DFT results

r2SCAN predicts that the point defect Mo_i in monoclinic Al7BN8 in No. 8 (chemically ordered alloy) has a distance from the Mo atom to its nearest neighbour, B (charge -2) of 1.84 Å and a distance from the Mo atom to its nearest neighbour, B (charge -3) of 1.88 Å.